Computed values

When the band of the symmetric C-H stretch of CH3 bonded to N (2 modes per cell) at the reacting site before the step SiMe3* → SiMe2* + Me* (earlier: SiMe3(NMe2) dissociates at its bond to NMe2) on clean Al(111) surface (cell covering 1.1 square nanometres) is calculated with r2SCAN+rVV10, the bond length averaged over the stretching bonds is 1.097 angstrom and the longitudinal interatomic force constant (Cartesian IFC) of the bond is 28.5 eV/Å².